Simulation summary

At the r2SCAN level, intermetallic Hf2NiCu3Al2 (space group No. 156) shows a bulk modulus K of 152 GPa.
According to r2SCAN, the holmium silver selenide HoAgSe2 (space group No. 19) has an electric field gradient Vzz at Ag of 6.52 ×10²¹ V/m² and an electric field gradient asymmetry η at the silver nucleus of 0.18.
At the r²SCAN+rVV10 level, the sodium indium protactinium telluride Na2InPaTe4 (space group No. 10) shows a N(EF) of 0.36 per eV per atom.
At the r2SCAN level, Zn2Ba2O2TeSe (space group No. 156) shows a n(Ba 5p) per atom summed over filled states of 5.9, a Ba 5p-band center vs. VBM (occupied states) of -11.82 eV, a n(Zn 3d) per atom summed over filled states of 10, a Zn 3d-band center vs. VBM (occupied states) of -6.41 eV, a n(O 2p) per atom summed over filled states of 5.4 and an O 2p-band center vs. VBM (occupied states) of -2.17 eV.